DFT results

- double perovskite Ba$_2$ScTaO$_6$ [Fm$\bar{3}$m]: r2SCAN mean Bader atomic volume of barium 21.6 Å3, mean Bader atomic volume of scandium 8.3 Å3, mean Bader atomic volume of tantalum 8.9 Å3, mean Bader atomic volume of oxygen 13.2 Å3
- PbTcO$_4$Cl [C2/m]: r²SCAN+rVV10 calculated minimum direct energy gap 2.55 eV, calculated band gap with SOC 2.41 eV
- Ca$_2$Zn$_2$Ga [C2/m]: r2SCAN (remark: metallic, and in good metals electrons carry most of the heat) bulk/shear modulus ratio 1.67, speed of longitudinal sound waves 4.47 km/s, v$_t$ 2.58 km/s, average sound speed v$_{avg}$ 2.86 km/s, Debye temperature T$_D$ 300 K, κ$_{ph}$,min 0.66 W/(m K)
- W$_2$Ru$_5$Ir [I4/mmm]: r2SCAN perceptual lightness L* 85, a* -1, b* (CIELAB color) 0.00, CIELAB chroma 1
- La2Pt4As3P [P-4m2]: r2SCAN volumetric mass density 11.3 g/cm³
- famatinite Cu3SbS4 [I-42m]: r2SCAN bulk/shear modulus ratio 2.55, speed of longitudinal sound waves 4.98 km/s, v$_t$ 2.53 km/s, average sound speed v$_{avg}$ 2.83 km/s, Debye temperature T$_D$ 314 K, κ$_{ph}$,min 0.77 W/(m K)
- Ti5Rh4Pd [Pmmm]: r2SCAN E$_f$ -0.74 eV/atom
- Sr2CuNiN2 [Pmmm]: r2SCAN unscreened intraband plasma energy 3.02 eV, minimum Drude plasma frequency over polarization directions 0.89 eV, threshold photon energy ħω_ib for interband absorption 0.45 eV, total solar absorptance of an opaque surface 64 %, daylight transmission at 10 nm thickness 59 %, hyperbolic bandwidth 1.38 eV
- Sc$_4$Bi$_3$Sb [P2/c]: r²SCAN+rVV10 density of states at the Fermi level 0.15 per eV per atom
- Rb3TlS3 [C2/m]: r²SCAN+rVV10 per-atom electron population of the occupied Rb(4p) states 6.0, VBM-referenced center of mass of the occupied Rb 4p partial DOS -10.15 eV, per-atom electron population of the occupied Tl(6s) states 1.2, VBM-referenced center of mass of the occupied Tl 6s partial DOS -5.90 eV, per-atom electron population of the occupied Tl(6p) states 1.6, per-atom electron population of the occupied S(3p) states 5.0
- CaMn4O8 [P-1]: r²SCAN+U ⟨q$_{Bader}$⟩(Ca) 1.66 e, ⟨q$_{Bader}$⟩(Mn) 1.89 e, ⟨q$_{Bader}$⟩(O) -1.15 e
- α-MnTe$_2$O$_5$: r²SCAN+U net spin moment 0.00 Bohr magnetons per atom
- nickel(II) niobate [P321]: r²SCAN+U mean Bader atomic volume of nickel 8.5 Å3, mean Bader atomic volume of niobium 9.1 Å3, mean Bader atomic volume of oxygen 12.1 Å3
- CsCrMoF6 [C2/c]: r²SCAN+U E$_f$ -2.81 eV/atom
- SnGeS$_2$ [P2$_1$/m]: r²SCAN+rVV10 per-atom electron population of the occupied Sn(5s) states 1.7, VBM-referenced center of mass of the occupied Sn 5s partial DOS -5.84 eV, per-atom electron population of the occupied Sn(5p) states 1.8, per-atom electron population of the occupied Ge(4s) states 1.8, VBM-referenced center of mass of the occupied Ge 4s partial DOS -6.87 eV, per-atom electron population of the occupied Ge(4p) states 1.9
- C$_8$H$_{20}$N$_2$O$_9$ [C2/c]: r²SCAN+rVV10 ΔE(VB1–VB2) 0.00 eV